With PBEsol, we obtain for the (100) surface of AgBiF4 (I41md) (11.5 Å film) a conduction band minimum below the vacuum level of 3.74 eV.
With MACE-MPA-0 (machine-learned potential), we obtain for rhombohedral LaSc3O6 (R3, no. 146) a bulk modulus of 136 GPa.
Calculations on a neutral Sn monovacancy (V_Sn) in orthorhombic Ba3SnS4 (Pmm2, no. 25) (pure-element reservoirs, 32-atom supercell) with r2SCAN+SOC yield a defect formation enthalpy ΔH_f of 0.34 eV.
With HSE06, we obtain for a (010)-oriented surface of monoclinic Sr2GeNAs (P2_1/m, no. 11) (t_film = 5.9 Å) an average nearest-neighbor distance ⟨d_NN⟩ of 2.285 angstrom, a slab thickness d between the centres of the outermost atoms of 5.053 angstrom and a minimum interatomic distance of 1.731 angstrom.
Calculations on a substitutional As impurity at the Se site (As_Se) (next to 4 Ca) in orthorhombic BaCa2MgSe4 (Cmcm, no. 63) (sublattice concentration 1/16) with r²SCAN yield a total magnetic moment per cell of 1 μB and a highest spin moment of any atom of 0.547 μB.
With r²SCAN, we obtain for a neutral Ga monovacancy (V_Ga) (site 3 of 4) in tetragonal La2NiGa10 (I4/mmm, no. 139) (supercell size: 26 atoms) an average displacement of first-nearest-neighbor atoms away from the defect site of -0.210 angstrom and a largest displacement magnitude among host-lattice atoms of 0.330 angstrom.
With r²SCAN, we obtain for rhombohedral Ag3Cu4 (R3, no. 146) a density of states within about 0.4 eV of the Fermi energy of 0.275 states/eV per atom.
Calculations on a neutral H interstitial in YLuGe2O7 (C2) (33-atom cell) with PBEsol yield a largest displacement magnitude among host-lattice atoms of 0.793 angstrom.
Calculations on a (010)-oriented surface of orthorhombic Mn2Rh3Si (Cmmm, no. 65) (t_film = 6.3 Å) with HSE06 (remark: doubtful: it includes the strain energy of another functional's geometry) yield a surface energy per unit area of 1.99 J/m^2.
Calculations on PrTeCl (P4/nmm) with PBEsol yield a highest spin moment of any atom of 2.041 μB.
With r²SCAN, we obtain for trigonal HfPd3Ga2 (P-3m1, no. 164) a length of lattice vector a of 4.440 angstrom and a c of 11.04 angstrom.
Calculations on a (100)-oriented surface of tetragonal YHfNi (P4/nmm, no. 129) (t_film = 13.3 Å) with r2SCAN+rVV10 yield a WF of 3.35 eV.
Calculations on orthorhombic Ta4TiPt3 (Cmmm, no. 65) with MACE-MPA-0 (machine-learned potential) (remark: doubtful: it relaxed to a cell whose proportions differ from the given one's by over 8%) yield a bulk modulus of 231 GPa.
Calculations on a substitutional Pd impurity at the Cu site (Pd_Cu) (6-fold site) in hexagonal ScCu5 (P6/mmm, no. 191) (doped with 10% palladium) with HSE06 yield a density of states within about 0.4 eV of the Fermi energy of 0.394 states/eV per atom.
With PET-OMat-S (machine-learned potential), we obtain for monoclinic CsZnInP2 (C2/m, no. 12) a mean atomic volume of 29.2 Å3/atom.
With HSE06, we obtain for hexagonal ordered Ta0.5Nb0.5Pd3 (P-6m2, no. 187) an isotropic aggregate V_S of 2.726 km/s and an elastic Debye temperature θ_D of 367.0 K.
With r2SCAN+rVV10, we obtain for monoclinic MoGaO3 (C2/c, no. 15) (remark: not the ground state; doubtful: it includes the strain energy of another functional's geometry) an E_f of -1.78 eV atom⁻¹.
Measurements on DyCuAl (P-62m) find a saturation moment per atom of 2.89 μB (Fe2P type, printed per rare-earth atom). Calculations on hexagonal DyCuAl (P-62m, no. 189) with r²SCAN yield a magnetization M of 1.71 μ_B/atom.
Calculations on CaSn2Te3 (Immm) with LDA (remark: doubtful: it includes the strain energy of another functional's geometry) yield an E_f of -0.72 eV atom⁻¹.
Calculations on a substitutional Ti impurity at the Cu site (Ti_Cu) (site 2 of 2) in kesterite-type Cu2ZnGeTe4 (sublattice concentration 1/8) with r2SCAN+rVV10 (remark: doubtful: it includes the strain energy of another functional's geometry) yield a substitution energy E_sub of 0.11 eV.
With HSE06, we obtain for a (0001)-oriented surface of hexagonal Mn3Co (P6_3/mmc, no. 194) (t_film = 3.9 Å) a density of states within about 0.2 eV of the Fermi energy of 0.842 states/eV per atom.
With PBEsol, we obtain for a substitutional P impurity at the O site (P_O) (site 3 of 4) in monoclinic Ba2VO4 (P2_1/c, no. 14) (sublattice concentration 1/16) a substitution energy E_sub of 3.53 eV.
Calculations on tetragonal Y4NbN5 (I4, no. 79) with r²SCAN yield a length of lattice vector a of 7.523 angstrom, a c of 4.825 angstrom, a density of 6.306 g/cm^3, an average nearest-neighbor distance ⟨d_NN⟩ of 2.271 angstrom and a minimum interatomic distance of 2.107 angstrom.
With LDA, we obtain for a neutral W vacancy (site 2 of 3) in W3MoSSe7 (Pm) (24-atom cell, from the pure elements) (remark: doubtful: it includes the strain energy of another functional's geometry) a defect formation enthalpy ΔH_f of 4.90 eV.